According to r²SCAN+rVV10, the reaction N-Hf(NH2)(NMe2)2* + NH3 → N-Hf(NH2)2(NMe2)* + HNMe2 (co-reactant's ligand exchange; following N-H* + Hf(NMe2)4 → N-Hf(NMe2)3* + HNMe2 and then N-Hf(NMe2)3* + NH3 → N-Hf(NH2)(NMe2)2* + HNMe2; the grafted Hf is bonded to one NH and one NH2 of the surface) on β-Si3N4(0001) with 6.0 NH2 and 6.0 NH per nm² (1.50 nm² cell) (remark: this method missed its lab check on barriers) has a barrier height referenced to the adsorbed state of 0.80 eV, a relative energy of the transition state (zero = separated reactants) of 0.21 eV, an energy barrier of the reverse surface reaction, from adsorbed products of 0.39 eV and a ΔE‡_overall, largest rise from any state to a subsequent one, desorption step included of 0.93 eV.

According to r²SCAN+rVV10, the reaction AsH2C(CH3)3(g) → AsHC(CH3)3* + H* (dissociative adsorption) at two neighbouring atoms of a step's edge (bare Si and bare Si) on otherwise H-covered Si(001)-2×1 with unrebonded SB steps (4.73 nm² cell) (remark: this method missed its lab check on barriers; a spin crossing wasn't calculated) has a barrier height referenced to the adsorbed state of 0.13 eV, a relative energy of the transition state (zero = separated reactants) of -0.96 eV and a reverse barrier from an intermediate of 1.64 eV.

According to r²SCAN+rVV10, the reaction Hf(NEtMe)4 → C12H31HfN4* + H* (by C-H scission; Hf(NEtMe)4 = tetrakis(ethylmethylamido)hafnium) on bare Cu(100) surface (1.01 nm² cell) (remark: this method missed its lab check on barriers; crowded by its periodic images) has a surface reaction barrier starting from the adsorbed state of 0.99 eV and a ΔE_TS (vs. separated reactants) of -1.23 eV.

According to RPBE//r²SCAN+rVV10, the etch step (*O)2SiF2 + CH2F2(g) → (*O)SiF3 + *OCH2F (CH2F2 breaking the Si-O back bond; once the site has reacted with 1 HF) on a-SiO₂ with 4.1 surface OH sites per nm² (at the Si that starts bonded to F at 1.57, F at 1.58, O at 1.60 and O at 1.61 Å, whose 1.61 Å bond breaks, 1.45 nm² cell) (remark: r2SCAN+rVV10 missed its lab check on barriers; one patch of a glass that a learned potential made; one site of one small amorphous model; the surface is metastable, as it has a lower form) has an E_act (adsorbed reactants → TS) of 2.66 eV, a transition state energy E_TS referenced to the free reactants of 2.60 eV and a reverse activation energy of 2.64 eV.

At the r²SCAN+rVV10 level, the reaction SiH3CH3(g) → SiH3* + CH3* (dissociative adsorption; SiH3 goes to the Ge atom and CH3 to the Si atom) at the two atoms of one dimer (bare Si and bare Ge) on otherwise H-covered Si(001)-2×1 (2.36 nm² cell) (remark: this method missed its lab check on barriers) shows a barrier height referenced to the adsorbed state of 1.37 eV, a relative energy of the transition state (zero = separated reactants) of 0.82 eV, a reverse activation energy of 3.00 eV and an energetic span δE, max(E_j − E_i) with state j after state i of 1.37 eV.

According to ωB97M-V//r²SCAN+rVV10, the reaction [I]* + Hf(NMe2)4 → NMe2* + [I]Hf(NMe2)3 (Hf(NMe2)4 = tetrakis(dimethylamido)hafnium) at a full inhibitor layer of iodoethane (bound by EtI → C2H5* + I*; 1.7 per nm²) on amorphous HfO₂ film surface with an areal OH density of 6.7/nm² (1.19 nm² cell) (remark: not checked against measurements; crowded by its periodic images; from a constrained structure, not a true saddle; one patch of a glass that a learned potential made; the constraint may raise the top) has a surface reaction barrier starting from the adsorbed state of 0.49 eV.

According to rev-vdW-DF2//r²SCAN+rVV10, the reaction C7H5O* + H2O → benzaldehyde + OH* at a full inhibitor layer of benzaldehyde (bound by benzaldehyde → C7H5O* + ½ H2; 2.5 per nm²) on bare Ru(0001) surface (1.57 nm² cell) (remark: r2SCAN+rVV10 missed its lab check on layers' densities and losses; includes a rearrangement of the surface) has a surface reaction barrier starting from the adsorbed state of 1.23 eV.